Computed values

| formula | symmetry | case | functional | remark | result |
|---|---|---|---|---|---|
| the gas-phase dissociative electron attachment e⁻ + Fe(allyl) → Fe⁻ + allyl | - | - | r²SCAN-D4//ωB97X-D3(BJ) | not checked against measurements; a ground state's spin is unsure | thermochemical threshold energy at 0 K 1.23 eV |
| 3C-SiC | F-43m | Fe on Si's site, charge +1, 1 unpaired electron, no free-carrier scattering, 1e20 defects/cm³ | r²SCAN + T-matrix and Boltzmann transport | this method missed its lab check on dopants that give free carriers; the defect's scattering is probably a little low; leaves out scattering by the defect's spin or reorientation; may not be converged in the phonon mesh | lattice thermal conductivity at 300 K (with only the defect's force-constant change) 365 W/(m K) |
| first transition state in the aqueous cleavage of the Si-Si bond of SiF2-Si on an edge of a ten-atom cage cut from silicon and capped with H, as on a (100) face (a cluster model of silicon) by HF2⁻ | - | 3 further explicit waters, etchant at 1 mol/L, associative path; at this point: Si-F forms | ωB97M-V/SMD//B3LYP-D4 | - | Si-Si Wiberg bond order (bond to the leaving group) 0.93; intrinsic atomic orbital charge on the central Si 1.19 e; intrinsic atomic orbital charge on the leaving Si -0.01 e; Si-F Wiberg bond order (forming bond) 0.14 |
| HfO₂/N-incorporated SiO₂ on (001) silicon | - | O atom (bonded to 2 Si at 1.62 to 1.72 Å with an angle of 151°; 1.7 Å from the defect's centre; 0.2 Å into the amorphous SiO2 from the Si/SiO2 interface at the channel's upper face) at a Si dangling bond (backed by two Si and one O) (charge -1; at the Si/SiO2 interface at the channel's upper face) in a stack | r²SCAN ΔSCF on HSE06 geometries | atoms' shifts narrowly missed their lab check; one small model of the interface | core-level O 1s binding-energy shift (relative to the same atom without the defect) -1.03 eV |
| pristine RuAl(110) | - | surface Al atom (bonded to 6 Ru and 3 Al, and to F of the adsorbate; level with the adsorbate-free surface's top heavy atom; one of 3 alike) beside reacted SF4 (split into FS (on Ru), F (on Al) and 2 × F (on Al and Ru)), surface concentration Γ = 1.00 nm⁻² | r²SCAN on r²SCAN+rVV10 geometries | other products may be lower | Bader charge of Al (ground state) 2.12 e; Bader charge of Al (with the core hole, counting its charge) 1.04 e; range of the initial-state Al 2p3/2 shifts over the like atoms (highest less lowest) 0.33 eV |
| short-circuited CoSi₂/o-Hf₀.₅Zr₀.₅O₂/CoSi₂ heterostructure (polar Pca2_1 phase, Si-terminated electrodes, all layers (001)-oriented) | - | 8 cation planes thick, ordered alloy, fluorite-type CoSi2 strained to fit the film, abrupt single-domain model, polarization counted from cubic fluorite, planes counted from the interface that the polarization points away from | r²SCAN+rVV10 | not checked against measurements; the electrode is strained by up to 5.1% | mean cation Bader charge in cation plane 1 2.58 e; mean cation Bader charge in cation plane 2 2.67 e; mean cation Bader charge in cation plane 3 2.67 e; mean cation Bader charge in cation plane 4 2.67 e; mean cation Bader charge in cation plane 5 2.67 e; mean cation Bader charge in cation plane 6 2.67 e |
| the gas-phase ion-pair formation e⁻ + Si(nPr)F2 → SiF2⁻ + nPr⁺ (rearranged) + e⁻ | - | - | PBE0-D3(BJ)//ωB97X-D3(BJ) | not checked against measurements | thermochemical threshold energy at 0 K 8.51 eV |
| CH₂N* → CH₂* + N* on Al/Ir-terminated IrAl(110) | - | - | r²SCAN+rVV10//rev-vdW-DF2 | the same calculation in rev-vdW-DF2 missed its lab check | activation barrier from the adsorbed reactant 2.21 eV |
| amorphous In-Ga oxide (In:Ga = 1:1) | - | H atom (nearest O at 0.968 and 2.16 Å; its O has Ga at 2.15 Å (which has 5 O), Ga at 2.17 Å (5 O), In at 2.31 Å (5 O)) at interstitial H (charge 0; as a hydroxyl; nearest metals Ga at 2.4 Å, Ga at 2.6 Å, In at 2.7 Å, In at 2.8 Å and Ga at 2.8 Å) | LAK on r²SCAN geometries | a learned potential made the glass; this form is never the stable one in HSE06 | net s spin on the atom (in its PAW sphere) -0.002 electrons |
| iridium | Fm3̄m | free-standing 0.65 nm diameter [100] nanowire, 9 atoms in one repeat length | r²SCAN | magnetic here, unlike the bulk, perhaps spuriously | mean change in bond length on relaxing from the ideal cut -3.0 %; largest distance between nuclei across the wire 5.1 Å |
| bixbyite indium oxide | - | Si_O, μ_i = μ_i(pure element) for every species | r²SCAN with HSE06 band edges | an unsure finite-size correction; not checked against measurements | formation energy with Fermi level in mid gap -1.36 eV; most stable charge with Fermi level in mid gap 6 e |
| gaseous SnMeBr2⁺ | - | singlet, cation of: dibromo(methyl)tin | ωB97X-D3(BJ) | - | Hirshfeld charge on the Sn atom 0.76 e; Hirshfeld charge on the methyl ligand 0.14 e; Hirshfeld charge on each Br atom 0.05 e |